Simulation summary

According to ωB97M-V//PBE0-D3(BJ), the gas-phase reaction Co(dmp)3 → Co(dmp)2 + dmp (dmp: 3-dimethylaminopropyl) (remark: not checked against measurements; a ground state's spin is unsure) has a bond dissociation energy at 298 K (as an enthalpy) of 117.1 kJ mol⁻¹, a ΔGr at 298 K and 1 bar of 45 kJ mol⁻¹, a ΔGr at 500 K and 1 bar of -5 kJ mol⁻¹ and a ΔGr at 700 K and 1 bar of -54 kJ mol⁻¹. According to DFT (r2SCAN), SiO₂ (silica) [P3₁21, trigonal] (low-quartz structure, equal triaxial tension, σ1 = σ2 = σ3) (remark: the structure may change to another form before the highest stress; past the peak, where the crystal may have given way) has a hydrostatic stress σh (tension positive) at 19% average linear strain of 30.0 GPa. At the PBEsol (partly with r²SCAN force constants) + T-matrix and Boltzmann transport level, a substitutional As impurity at the N site in w-aluminum nitride (charge state +1, 1 unpaired electron, free-carrier scattering neglected, defect concentration 1×10²⁰ cm⁻³, directionally averaged) (remark: the same calculation in r2SCAN missed its lab check on dopants that give free carriers; the defect's scattering is probably a little low; leaves out scattering by the defect's spin or reorientation; from a small supercell, whose images affect the defect strongly; sensitive to a small gap between the defect's levels) shows a κL (300 K, defect IFC perturbation only) of 95.4 W m⁻¹ K⁻¹. At the PBEsol + Kubo-Greenwood level, randomly placed Mo atoms on Al sites in Mo3Al [Pm-3n] (3.1 per 100 lattice sites, or 12% of the Al sites, atoms at rest, averaged over directions) (remark: not checked against measurements) shows a residual electrical resistivity of 87.0 μΩ·cm and a ratio of residual resistivity ρ0 to defect content of 28 μΩ cm per % of sites.